According to RPBE//rev-vdW-DF2, Hf(HCl)(NH) adsorbed on Hf/N-terminated HfN(100) (remark: the same calculation in rev-vdW-DF2 missed its lab check; the program warned about an electronic state; some starts fell apart, so it may be short-lived) has a formation energy (against Hf(s), HCl(g), NH3(g) and H2(g)) of 0.85 eV. According to r2SCAN+rVV10, pseudomorphic vanadium on nickel (100) (1 atomic layer) has a work function of 5.24 eV, a shortest distance from the first layer to substrate Ni of 2.53 Å, a Bader charge per atom of the first layer of 0.38 e, a magnitude of the top layer's Hirshfeld spin moment per atom of 0.02 μB and a top layer's d-band centre relative to the Fermi level of 0.52 eV. At the ωB97M-V/SMD//B3LYP-D4 with no outer waters level, the aqueous conversion of [Ta(C4H4O5)(OH)3(H2O)] (distorted octahedral, singlet, ligand bound by 1 alcohol O and 1 carboxyl O, protonated at carboxyl O) to [Ta(C4H4O5)(OH)3] (octahedral, singlet, ligand bound by 1 alcohol O and 2 carboxyl O, protonated at carboxyl O) (balanced by liquid water; ligand, in any protonation state: L-malate) (remark: not checked against measurements) shows a standard Gibbs energy change at 25 °C of -1.2 kJ/mol. According to HSE06 on r2SCAN geometries, an O atom (neighbours Ga at 1.82 Å (which has 3 O), Zn at 1.98 Å (4 O), In at 2.11 Å (5 O); 3.37 Å from the defect) at an O vacancy (charge +1; the missing O was bonded to 1 In, 1 Ga and 1 Zn; nearest metals Ga at 1.9 Å, Zn at 2.3 Å, In at 2.6 Å, Zn at 3.0 Å and In at 3.5 Å) in amorphous 4:2:3 indium-gallium-zinc oxide (remark: not checked against measurements; a learned potential made the glass; it may ionize in a larger cell; this form is never the stable one in HSE06) has an isotropic ¹⁷O hyperfine coupling of -46.0 MHz, a principal ¹⁷O hyperfine value (smallest in size) of -34.5 MHz, a principal ¹⁷O hyperfine value (middle in size) of -34.6 MHz and a principal ¹⁷O hyperfine value (largest in size) of -68.9 MHz. At the r2SCAN+rVV10 level, Pt(111) + 11.2 H/nm² (adsorbed on the bare surface) (cell area 0.80 nm²) (remark: from a provisional projection; r2SCAN+rVV10's magnetism here may be an artefact) shows a mean ICOHP of the intact back bonds to Pt before the modification (surface Pt bonded to 1 H of the added atoms) of -1.08 eV and a mean ICOHP of the intact back bonds to Pt after the modification (surface Pt bonded to 1 H of the added atoms) of -1.01 eV. According to RPBE//rev-vdW-DF2, the formation of MoI* and HI* from MoI2* and H* on Si-terminated MoSi2(10-11) (hexagonal phase) (remark: the saddle is only one stage's, and another may be higher; DFT didn't follow the whole path) has an activation barrier from the separately adsorbed reactants of 1.45 eV. At the r2SCAN-D4/SMD//B3LYP-D4 with 12 explicit outer waters level, the aqueous equilibrium [SbF(OH)3]⁻ + HF ⇌ [SbF2(OH)2]⁻ + H2O (remark: not checked against measurements, and ωB97M-V/SMD's mean absolute error on binding constants is 1.8 log units) shows a log10 of the equilibrium constant at 25 °C of 5.0. At the ωB97M-V/SMD//B3LYP-D4 level, the second transition state in the aqueous cleavage of the Si-H bond of SiH(GeH3)2-H (a cluster model of SiGe) by HF (3 further explicit waters, etchant at 1 mol/L, associative path; at this point: Si-H breaks and H transfer) shows a Si-H Wiberg bond order (bond to the leaving group) of 0.40, an intrinsic atomic orbital charge on the central Si of 0.67 e and an intrinsic atomic orbital charge on the leaving H of -0.29 e.